Calculated properties

- the reaction (CH3)2NNH2* → CH3N(CH2)NH2* + H* on Rh(111) precovered with 9.9 F per nm², 1.01 nm² cell: harmonic transition-state theory on optB88-vdW//rev-vdW-DF2 (remark: the same calculation in rev-vdW-DF2 missed its lab check on clean surfaces' barriers; may be too fast, as any rise to the separated fragments isn't counted) log10 k_fwd (s⁻¹) at 200 °C 9.0, log10 k_fwd (s⁻¹) at 300 °C 9.6, log10 k_fwd (s⁻¹) at 400 °C 10.0
- Ru(dmpd)2(ads) → Ru(CH3C(CH)CHC(CH2)CH3)(dmpd)(ads) + H(ads) on Ru(0001) bearing 7.5 CO per square nanometre, 1.59 nm² cell, dmpd: 2,4-dimethylpentadienyl: harmonic transition-state theory on rev-vdW-DF2 (remark: this method missed its lab check on clean surfaces' barriers; may be too fast, as any rise to the separated fragments isn't counted) log10 k_fwd (s⁻¹) at 200 °C 5.4, log10 k_fwd (s⁻¹) at 300 °C 6.7, log10 k_fwd (s⁻¹) at 400 °C 7.6
- surface reaction CNH2_ads → CNH_ads + H_ads on RuAl(110), Al/Ru termination: harmonic transition-state theory on optB88-vdW//rev-vdW-DF2 (remark: the same calculation in rev-vdW-DF2 missed its lab check on barriers) log10 k_fwd (s⁻¹) at 200 °C 0.3, log10 k_fwd (s⁻¹) at 300 °C 2.6, log10 k_fwd (s⁻¹) at 400 °C 4.2, log₁₀(k_−1/s⁻¹), reverse step, per site with θ = 1 for each reacting adsorbate, T = 300 °C 1.5
- the reaction Ir(EtCp)(CO)2* + H* → Ir(CO)2* + EtCpH* on Ir(111), EtCpH: 1-ethylcyclopentadiene: harmonic transition-state theory on RPBE//rev-vdW-DF2 (remark: an adsorbate's ring lies on the surface, and has nearly left its metal; the saddle is only one stage's, and another may be higher; DFT didn't follow the whole path) log10 k_fwd (s⁻¹ per site, unit coverages) at 200 °C -5.0, log10 k_fwd (s⁻¹ per site, unit coverages) at 300 °C -2.0, log10 k_fwd (s⁻¹ per site, unit coverages) at 400 °C 0.1
- reaction Mo(PhEt)2* → Mo(cyclo[C(CHCH3)CHCHCHCHCH])(PhEt)* + H* on Mo(321) precovered with 9.0 NH per nm², 1.67 nm² cell, PhEt: ethylbenzene: harmonic transition-state theory on RPBE//rev-vdW-DF2 (remark: the layer rearranges into a higher form than its reference, and a lower one may exist; the search may have missed a lower arrangement of the layer; may be too fast, as any rise to the separated fragments isn't counted; the reactant is unbound in this method, so this means little) log10 k_fwd (s⁻¹) at 200 °C -30.2, log10 k_fwd (s⁻¹) at 300 °C -22.9, log10 k_fwd (s⁻¹) at 400 °C -17.8
- the reaction AlCpCl* → Al(Cp)* + Cl* on Al/Cu-terminated θ-CuAl2(101): harmonic transition-state theory on rev-vdW-DF2 (remark: this method missed its lab check on barriers) log10 k_fwd (s⁻¹) at 200 °C 11.7, log10 k_fwd (s⁻¹) at 300 °C 11.8, log10 k_fwd (s⁻¹) at 400 °C 11.9, log₁₀(k_−1/s⁻¹), reverse step, per site with θ = 1 for each reacting adsorbate, T = 300 °C 11.4
- AlH3Cl* + NiCl* -> AlH2Cl* + NiHCl* on Al-terminated Ni2Al3 (10-11): harmonic transition-state theory on r2SCAN+rVV10//rev-vdW-DF2 (remark: the same calculation in rev-vdW-DF2 missed its lab check on barriers) log10 k_fwd (s⁻¹ per site, unit coverages) at 200 °C 7.0, log10 k_fwd (s⁻¹ per site, unit coverages) at 300 °C 8.0, log10 k_fwd (s⁻¹ per site, unit coverages) at 400 °C 8.8, log₁₀(k_−1/s⁻¹), reverse step, per site with θ = 1 for each reacting adsorbate, T = 300 °C 8.1
- Al(CH3)2–F bond-breaking step Al(CH3)2F* → Al(CH3)2* + F* on Al-terminated D023-ZrAl3(110): harmonic transition-state theory on optB88-vdW//rev-vdW-DF2 (remark: the same calculation in rev-vdW-DF2 missed its lab check on barriers) log10 k_fwd (s⁻¹) at 200 °C 8.2, log10 k_fwd (s⁻¹) at 300 °C 9.1, log10 k_fwd (s⁻¹) at 400 °C 9.8, log₁₀(k_−1/s⁻¹), reverse step, per site with θ = 1 for each reacting adsorbate, T = 300 °C 11.1, log10 of the probability of reaction per surface impingement from the gas at 300 °C 0.0